Relaxed structures from a DFT study of CH3 adsorbed on Ni-terminated δ-Ni2Si(100) (axes b < a < c) precovered with 7.6 CH3 per nm²

They can include metastable forms and reference structures, such as a clean host or a free molecule. Learned potentials proposed many of the starting structures, and made any amorphous part.

A slab (C9H27Ni48Si24), relaxed in rev-vdW-DF2 with the first 32 atoms held:
108
Lattice="10.2355 0 0 -0.551 10.2207 0 0 0 22.5" pbc="T T F"
Ni 0.311 1.679 6
Ni 7.85 4.234 6
Ni 5.154 6.789 6
Ni 2.457 9.344 6
Ni 4.737 0.949 6.646
Ni 2.041 3.504 6.646
Ni 9.58 6.059 6.646
Ni 6.883 8.614 6.646
Si 9.008 0.055 6.872
Si 6.311 2.61 6.872
Si 3.615 5.165 6.872
Si 0.918 7.72 6.872
Si 2.542 1.332 7.232
Si -0.155 3.887 7.232
Si 7.384 6.443 7.232
Si 4.687 8.998 7.232
Ni 8.507 2.226 7.459
Ni 5.81 4.782 7.459
Ni 3.114 7.337 7.459
Ni 0.417 9.892 7.459
Ni 6.777 0.401 8.104
Ni 4.081 2.956 8.104
Ni 1.384 5.511 8.104
Ni 8.923 8.067 8.104
Ni 0.762 2.154 8.508
Ni 8.3 4.709 8.508
Ni 5.604 7.264 8.508
Ni 2.907 9.819 8.508
Ni 9.268 0.329 9.154
Ni 6.571 2.884 9.154
Ni 3.874 5.439 9.154
Ni 1.178 7.994 9.154
Si 2.279 3.769 9.349
Si 9.828 6.322 9.335
Si 7.128 8.884 9.338
Si 4.981 1.207 9.355
Si 8.76 2.492 9.773
Si 6.051 5.033 9.761
Si 3.367 7.593 9.779
Si 0.647 10.132 9.789
Ni 7.625 6.708 9.943
Ni 2.768 1.587 9.953
Ni 0.082 4.145 10
Ni 4.921 9.25 9.993
Ni 7.218 0.843 10.525
Ni 4.483 3.403 10.541
Ni 1.809 5.97 10.541
Ni 9.334 8.509 10.58
Ni 0.403 1.726 11
Ni 7.882 4.326 11.01
Ni 5.239 6.794 11.028
Ni 2.532 9.434 10.966
Ni 4.676 0.985 11.619
Ni 2.017 3.526 11.619
Ni 9.518 6.086 11.583
Ni 6.847 8.607 11.583
Si 6.279 2.591 11.918
Si 3.58 5.177 11.994
Si 8.952 0.009 12.062
Si 0.842 7.662 12.058
Ni 8.505 2.218 12.179
Ni 3.092 7.368 12.194
Ni 0.423 9.855 12.244
Ni 5.771 4.738 12.335
Si 2.551 1.402 12.381
Si -0.141 3.944 12.379
Si 7.34 6.463 12.356
Si 4.703 9.057 12.407
Ni 6.743 0.479 12.898
Ni 1.377 5.619 12.953
Ni 3.998 3.13 13.055
Ni 8.913 8.233 13.079
C 2.071 0.494 14.035
H 8.642 2.324 14.023
C 9.449 3.12 14.02
C 4.083 8.175 14.039
H 1.035 9.709 14.046
H 3.265 7.4 14.065
C 5.842 4.073 14.243
C 7.812 6.576 14.248
H 6.923 3.932 14.364
H 3.062 0.309 14.474
H 0.076 2.65 14.51
H 7.96 5.527 14.525
H 4.968 7.674 14.456
H 5.41 3.14 14.648
H 8.776 7.045 14.563
H 9.645 0.18 14.719
H 1.49 1.139 14.702
H 9.056 3.919 14.664
H 3.74 8.964 14.72
C 6.405 0.531 14.817
H 1.98 3.245 14.787
C 3.072 3.238 14.79
C 1.106 6.032 14.844
C 8.977 9.312 14.762
H 5.485 4.909 14.861
H 7.011 7.011 14.862
H 0.99 7.107 15.049
H 5.378 0.848 15.054
H 3.433 4.174 15.237
H 8.014 9.084 15.237
H 7.111 1.258 15.252
H 0.243 5.498 15.268
H 2.025 5.678 15.34
H 6.033 9.763 15.266
H 3.442 2.382 15.378
H -0.435 8.89 15.362

A slab (C9H27Ni48Si24), relaxed in rev-vdW-DF2 with the first 32 atoms held:
108
Lattice="10.2355 0 0 -0.551 10.2207 0 0 0 22.5" pbc="T T F"
Ni 0.311 1.679 6
Ni 7.85 4.234 6
Ni 5.154 6.789 6
Ni 2.457 9.344 6
Ni 4.737 0.949 6.646
Ni 2.041 3.504 6.646
Ni 9.58 6.059 6.646
Ni 6.883 8.614 6.646
Si 9.008 0.055 6.872
Si 6.311 2.61 6.872
Si 3.615 5.165 6.872
Si 0.918 7.72 6.872
Si 2.542 1.332 7.232
Si -0.155 3.887 7.232
Si 7.384 6.443 7.232
Si 4.687 8.998 7.232
Ni 8.507 2.226 7.459
Ni 5.81 4.782 7.459
Ni 3.114 7.337 7.459
Ni 0.417 9.892 7.459
Ni 6.777 0.401 8.104
Ni 4.081 2.956 8.104
Ni 1.384 5.511 8.104
Ni 8.923 8.067 8.104
Ni 0.762 2.154 8.508
Ni 8.3 4.709 8.508
Ni 5.604 7.264 8.508
Ni 2.907 9.819 8.508
Ni 9.268 0.329 9.154
Ni 6.571 2.884 9.154
Ni 3.874 5.439 9.154
Ni 1.178 7.994 9.154
Si 4.986 1.212 9.335
Si 2.285 3.773 9.337
Si 7.122 8.879 9.35
Si 9.823 6.317 9.355
Si 8.76 2.483 9.779
Si 6.04 5.022 9.789
Si 3.367 7.602 9.773
Si 0.658 10.143 9.761
Ni 2.783 1.598 9.943
Ni 0.079 4.139 9.993
Ni 7.61 6.697 9.953
Ni 4.924 9.256 10
Ni 7.202 0.86 10.541
Ni 1.825 5.954 10.525
Ni 9.325 8.513 10.54
Ni 4.492 3.399 10.58
Ni 0.397 1.683 11.028
Ni 7.925 4.324 10.966
Ni 5.246 6.836 11
Ni 2.49 9.436 11.01
Ni 4.675 0.977 11.583
Ni 2.005 3.497 11.582
Ni 9.519 6.095 11.618
Ni 6.859 8.637 11.62
Si 0.886 7.7 11.917
Si 8.973 0.066 11.995
Si 6.235 2.552 12.058
Si 3.559 5.12 12.062
Ni 8.486 2.257 12.194
Ni 5.816 4.746 12.244
Ni 3.112 7.329 12.179
Ni 0.378 9.848 12.333
Si 2.497 1.353 12.355
Si -0.139 3.946 12.407
Si 7.394 6.513 12.381
Si 4.701 9.055 12.379
Ni 1.35 5.588 12.898
Ni 6.768 0.51 12.953
Ni 4.071 3.124 13.079
Ni 8.842 8.24 13.054
C 9.476 3.064 14.039
H 6.431 4.599 14.046
C 6.916 5.605 14.036
H 3.251 7.436 14.025
C 4.057 8.233 14.021
H 8.66 2.287 14.064
C 2.96 1.471 14.248
C 0.451 9.179 14.242
H 1.532 9.041 14.359
H 3.106 0.423 14.531
H 0.126 2.565 14.457
H 7.907 5.421 14.474
H 4.92 7.764 14.512
H 3.923 1.942 14.566
H 0.022 8.245 14.646
H 9.13 3.852 14.72
H 4.26 5.291 14.719
H 6.334 6.25 14.702
H 3.664 9.032 14.664
C 6.487 0.927 14.841
C 4.14 4.203 14.762
C 1.014 5.638 14.817
C 7.919 8.348 14.79
H 6.826 8.354 14.789
H 2.157 1.909 14.857
H 0.094 10.014 14.861
H 6.436 2.007 15.052
H -0.014 5.953 15.055
H 5.585 0.447 15.249
H 3.177 3.978 15.239
H 8.28 9.285 15.235
H 7.372 0.512 15.35
H 1.195 4.65 15.265
H 1.718 6.367 15.252
H 4.963 3.778 15.361
H 8.29 7.493 15.378

A slab (C9H27Ni48Si24), relaxed in rev-vdW-DF2 with the first 32 atoms held:
108
Lattice="10.2355 0 0 -0.551 10.2207 0 0 0 22.5" pbc="T T F"
Ni 0.311 1.679 6
Ni 7.85 4.234 6
Ni 5.154 6.789 6
Ni 2.457 9.344 6
Ni 4.737 0.949 6.646
Ni 2.041 3.504 6.646
Ni 9.58 6.059 6.646
Ni 6.883 8.614 6.646
Si 9.008 0.055 6.872
Si 6.311 2.61 6.872
Si 3.615 5.165 6.872
Si 0.918 7.72 6.872
Si 2.542 1.332 7.232
Si -0.155 3.887 7.232
Si 7.384 6.443 7.232
Si 4.687 8.998 7.232
Ni 8.507 2.226 7.459
Ni 5.81 4.782 7.459
Ni 3.114 7.337 7.459
Ni 0.417 9.892 7.459
Ni 6.777 0.401 8.104
Ni 4.081 2.956 8.104
Ni 1.384 5.511 8.104
Ni 8.923 8.067 8.104
Ni 0.762 2.154 8.508
Ni 8.3 4.709 8.508
Ni 5.604 7.264 8.508
Ni 2.907 9.819 8.508
Ni 9.268 0.329 9.154
Ni 6.571 2.884 9.154
Ni 3.874 5.439 9.154
Ni 1.178 7.994 9.154
Si 2.279 3.769 9.349
Si 9.828 6.322 9.335
Si 7.128 8.884 9.338
Si 4.981 1.207 9.355
Si 8.76 2.492 9.773
Si 6.051 5.033 9.761
Si 3.367 7.594 9.779
Si 0.647 10.132 9.789
Ni 7.625 6.708 9.943
Ni 2.768 1.587 9.953
Ni 0.082 4.146 10
Ni 4.921 9.25 9.993
Ni 7.218 0.844 10.525
Ni 4.483 3.403 10.54
Ni 1.809 5.97 10.541
Ni 9.334 8.509 10.58
Ni 0.403 1.726 11
Ni 7.882 4.326 11.01
Ni 5.239 6.794 11.028
Ni 2.532 9.434 10.966
Ni 4.676 0.985 11.618
Ni 2.016 3.526 11.619
Ni 9.518 6.087 11.583
Ni 6.846 8.607 11.583
Si 6.278 2.591 11.918
Si 3.58 5.177 11.993
Si 8.952 0.01 12.062
Si 0.842 7.663 12.058
Ni 8.504 2.219 12.179
Ni 3.092 7.367 12.194
Ni 0.423 9.856 12.244
Ni 5.771 4.738 12.334
Si 2.551 1.403 12.381
Si -0.142 3.944 12.379
Si 7.34 6.464 12.356
Si 4.702 9.057 12.407
Ni 6.742 0.479 12.898
Ni 1.375 5.619 12.952
Ni 3.998 3.131 13.055
Ni 8.912 8.234 13.079
C 2.07 0.496 14.035
H 8.64 2.326 14.025
C 9.446 3.123 14.021
C 4.081 8.176 14.039
H 1.035 9.71 14.046
H 3.267 7.396 14.063
C 5.84 4.074 14.243
C 7.807 6.58 14.249
H 6.921 3.935 14.363
H 3.06 0.312 14.476
H 0.073 2.655 14.513
H 7.952 5.531 14.53
H 4.968 7.68 14.459
H 5.409 3.141 14.648
H 8.771 7.048 14.566
H 9.645 0.182 14.718
H 1.486 1.14 14.7
H 9.052 3.923 14.661
H 3.732 8.964 14.719
C 6.401 0.532 14.817
H 1.979 3.246 14.787
C 3.072 3.24 14.79
C 1.099 6.035 14.842
C 8.976 9.314 14.762
H 5.482 4.91 14.861
H 7.006 7.017 14.86
H 0.999 7.111 15.047
H 5.373 0.846 15.052
H 3.432 4.176 15.236
H 8.012 9.088 15.237
H 7.104 1.262 15.252
H 0.225 5.515 15.262
H 2.009 5.665 15.343
H 6.032 9.766 15.267
H 3.442 2.384 15.379
H -0.438 8.891 15.362

A slab (C9H27Ni48Si24), relaxed in rev-vdW-DF2 with the first 32 atoms held:
108
Lattice="10.2355 0 0 -0.551 10.2207 0 0 0 22.5" pbc="T T F"
Ni 0.311 1.679 6
Ni 7.85 4.234 6
Ni 5.154 6.789 6
Ni 2.457 9.344 6
Ni 4.737 0.949 6.646
Ni 2.041 3.504 6.646
Ni 9.58 6.059 6.646
Ni 6.883 8.614 6.646
Si 9.008 0.055 6.872
Si 6.311 2.61 6.872
Si 3.615 5.165 6.872
Si 0.918 7.72 6.872
Si 2.542 1.332 7.232
Si -0.155 3.887 7.232
Si 7.384 6.443 7.232
Si 4.687 8.998 7.232
Ni 8.507 2.226 7.459
Ni 5.81 4.782 7.459
Ni 3.114 7.337 7.459
Ni 0.417 9.892 7.459
Ni 6.777 0.401 8.104
Ni 4.081 2.956 8.104
Ni 1.384 5.511 8.104
Ni 8.923 8.067 8.104
Ni 0.762 2.154 8.508
Ni 8.3 4.709 8.508
Ni 5.604 7.264 8.508
Ni 2.907 9.819 8.508
Ni 9.268 0.329 9.154
Ni 6.571 2.884 9.154
Ni 3.874 5.439 9.154
Ni 1.178 7.994 9.154
Si 2.297 3.763 9.338
Si 9.829 6.321 9.335
Si 7.135 8.867 9.349
Si 4.982 1.206 9.355
Si 8.745 2.48 9.761
Si 6.062 5.049 9.773
Si 3.341 7.58 9.789
Si 0.66 10.159 9.779
Ni 0.098 4.143 9.943
Ni 2.781 1.579 9.993
Ni 7.629 6.693 10
Ni 4.93 9.238 9.953
Ni 7.202 0.828 10.541
Ni 4.499 3.42 10.525
Ni 9.358 8.515 10.541
Ni 1.804 5.946 10.58
Ni 0.311 1.765 11.029
Ni 7.941 4.271 11.01
Ni 5.196 6.884 10.999
Ni 2.543 9.425 10.966
Ni 4.778 0.89 11.619
Ni 2.035 3.467 11.583
Ni 9.611 6 11.583
Ni 6.907 8.592 11.62
Si 6.294 2.577 11.918
Si 9.022 0.022 11.995
Si 3.572 5.107 12.061
Si 0.865 7.641 12.059
Ni 5.803 4.78 12.178
Ni 3.078 7.341 12.244
Ni 0.45 9.873 12.195
Ni 8.466 2.186 12.335
Si 2.601 1.351 12.407
Si -0.131 3.845 12.356
Si 7.441 6.459 12.378
Si 4.758 9.011 12.381
Ni 4.161 2.926 12.898
Ni 9.031 8.066 12.953
Ni 6.956 0.329 13.055
Ni 1.552 5.511 13.079
C 1.756 0.683 14.04
H 5.899 4.926 14.024
C 6.654 5.771 14.02
H 2.901 7.943 14.047
C 3.88 8.482 14.036
H 0.477 10.044 14.066
C 7.797 2.223 14.243
C -0.041 4.321 14.248
H 7.599 3.294 14.362
H 1.209 1.539 14.459
H 9.139 4.411 14.528
H 6.143 6.608 14.512
H 3.643 9.46 14.478
H 6.888 1.742 14.648
H 0.375 5.309 14.564
H 2.564 0.382 14.719
H 7.473 5.418 14.662
H 3.709 5.808 14.717
H 4.556 7.934 14.7
C 4.231 2.593 14.817
C 2.628 5.632 14.761
C 9.457 7.819 14.845
H 6.631 8.543 14.79
C 6.564 9.633 14.791
H 8.65 1.911 14.861
H 0.438 3.545 14.861
H 0.3 7.755 15.05
H 4.605 1.586 15.055
H 2.453 4.658 15.235
H 7.479 10.046 15.237
H 3.234 2.717 15.265
H 4.917 3.339 15.252
H 8.964 6.932 15.27
H 9.058 8.72 15.34
H 2.163 6.431 15.362
H 5.689 9.957 15.378

A slab (C8H24Ni48Si24), relaxed in rev-vdW-DF2 with the first 32 atoms held:
104
Lattice="10.2355 0 0 -0.551 10.2207 0 0 0 22.5" pbc="T T F"
Ni 0.311 1.679 6
Ni 7.85 4.234 6
Ni 5.154 6.789 6
Ni 2.457 9.344 6
Ni 4.737 0.949 6.646
Ni 2.041 3.504 6.646
Ni 9.58 6.059 6.646
Ni 6.883 8.614 6.646
Si 9.008 0.055 6.872
Si 6.311 2.61 6.872
Si 3.615 5.165 6.872
Si 0.918 7.72 6.872
Si 2.542 1.332 7.232
Si -0.155 3.887 7.232
Si 7.384 6.443 7.232
Si 4.687 8.998 7.232
Ni 8.507 2.226 7.459
Ni 5.81 4.782 7.459
Ni 3.114 7.337 7.459
Ni 0.417 9.892 7.459
Ni 6.777 0.401 8.104
Ni 4.081 2.956 8.104
Ni 1.384 5.511 8.104
Ni 8.923 8.067 8.104
Ni 0.762 2.154 8.508
Ni 8.3 4.709 8.508
Ni 5.604 7.264 8.508
Ni 2.907 9.819 8.508
Ni 9.268 0.329 9.154
Ni 6.571 2.884 9.154
Ni 3.874 5.439 9.154
Ni 1.178 7.994 9.154
Si 9.841 6.321 9.337
Si 7.126 8.894 9.346
Si 4.986 1.214 9.373
Si 2.291 3.768 9.365
Si 6.051 5.031 9.749
Si 8.746 2.473 9.789
Si 3.35 7.587 9.789
Si 0.646 10.135 9.787
Ni 7.627 6.704 9.893
Ni 2.782 1.591 9.973
Ni 0.08 4.132 9.976
Ni 4.911 9.246 9.991
Ni 7.192 0.857 10.556
Ni 4.536 3.44 10.593
Ni 1.82 5.95 10.552
Ni 9.324 8.496 10.567
Ni 0.394 1.739 10.987
Ni 7.84 4.281 10.999
Ni 5.203 6.761 11.006
Ni 2.506 9.422 10.988
Ni 4.684 0.956 11.63
Ni 2.029 3.487 11.623
Ni 9.548 5.994 11.569
Ni 6.798 8.585 11.577
Si 6.256 2.583 12.111
Si 3.593 5.118 12.121
Si 0.828 7.631 12.088
Si 8.355 10.177 12.114
Ni 8.507 2.2 12.208
Si 7.357 6.42 12.196
Ni 3.095 7.339 12.214
Ni 0.354 9.832 12.219
Si 2.518 1.334 12.405
Si -0.113 3.894 12.374
Si 4.672 9.061 12.397
Ni 5.82 4.773 12.494
Ni 6.775 0.454 12.95
Ni 8.825 7.98 12.943
Ni 4.046 2.977 12.994
Ni 1.417 5.564 12.953
C 1.792 0.519 14.026
C 9.366 3.223 14.032
C 4.077 8.213 14.046
H 0.511 9.873 14.043
H 8.637 2.361 14.071
H 3.312 7.388 14.092
C 6.209 4.989 14.438
H 8.85 4.068 14.508
H 4.988 7.794 14.496
H 2.663 0.145 14.582
H 1.296 1.311 14.599
H -0.017 2.898 14.646
H 7.125 5.553 14.663
H 3.674 9.014 14.681
C 6.645 0.464 14.892
C 3.637 2.884 14.89
H 6.289 3.99 14.884
H 5.35 5.521 14.871
C 1.395 5.743 14.895
C 8.595 7.841 14.868
H 2.567 2.973 15.114
H 5.596 0.518 15.215
H 1.324 6.802 15.188
H 9.108 6.939 15.231
H 7.537 7.816 15.165
H 7.184 1.336 15.297
H 4.03 1.936 15.288
H 4.174 3.729 15.343
H 0.535 5.201 15.314
H 2.329 5.311 15.286
H 9.07 8.741 15.293
H 6.556 9.761 15.271
